HSE06 (partly with r2SCAN force constants) + T-matrix and Boltzmann transport predicts that the Br_C defect in β-carborundum (defect charge +3, concentration 1e20 cm⁻³, carrier-phonon scattering not included) (remark: the same calculation in r2SCAN missed its lab check on dopants that give free carriers; the defect's scattering is probably a little low; from a small supercell, whose images affect the defect strongly) has an average phonon-defect scattering rate at 2 THz of 0.63 ns⁻¹, an average phonon-defect scattering rate at 3 THz of 5.2 ns⁻¹, an average phonon-defect scattering rate at 4 THz of 51 ns⁻¹, an average phonon-defect scattering rate at 6 THz of 180 ns⁻¹, an average phonon-defect scattering rate at 8 THz of 120 ns⁻¹ and an average phonon-defect scattering rate at 12 THz of 110 ns⁻¹. r2SCAN + T-matrix and Boltzmann transport gives the Sb_Al defect in alpha-aluminum(III) oxide (R3̄c, No. 167) (1 × 10²⁰ neutral defects per cubic centimeter) (remark: this method missed its lab check) an average phonon-defect scattering rate at 2 THz of 2.2 ns⁻¹, an average phonon-defect scattering rate at 3 THz of 29 ns⁻¹, an average phonon-defect scattering rate at 4 THz of 440 ns⁻¹, an average phonon-defect scattering rate at 6 THz of 120 ns⁻¹, an average phonon-defect scattering rate at 8 THz of 140 ns⁻¹ and an average phonon-defect scattering rate at 12 THz of 200 ns⁻¹. HSE06 (partly with r2SCAN force constants) + T-matrix and Boltzmann transport predicts that the Nb_Mg defect in periclase (magnesium monoxide) (defect charge +3, concentration 1e20 cm⁻³, carrier-phonon scattering not included) (remark: the same calculation in r2SCAN missed its lab check on dopants that give free carriers; the defect's scattering is probably a little low) has an average phonon-defect scattering rate at 2 THz of 1.3 ns⁻¹, an average phonon-defect scattering rate at 3 THz of 8.9 ns⁻¹, an average phonon-defect scattering rate at 4 THz of 71 ns⁻¹, an average phonon-defect scattering rate at 6 THz of 170 ns⁻¹, an average phonon-defect scattering rate at 8 THz of 170 ns⁻¹ and an average phonon-defect scattering rate at 12 THz of 230 ns⁻¹. r2SCAN + T-matrix and Boltzmann transport gives the Mo_B defect in zinc-blende boron monophosphide (F4̄3m, No. 216) (defect charge -1, concentration 1e20 cm⁻³, carrier-phonon scattering not included) (remark: this method missed its lab check on dopants that give free carriers) an average phonon-defect scattering rate at 1.5 THz of 0.42 ns⁻¹, an average phonon-defect scattering rate at 2 THz of 1.6 ns⁻¹, an average phonon-defect scattering rate at 3 THz of 22 ns⁻¹, an average phonon-defect scattering rate at 4 THz of 600 ns⁻¹, an average phonon-defect scattering rate at 6 THz of 86 ns⁻¹ and an average phonon-defect scattering rate at 8 THz of 150 ns⁻¹.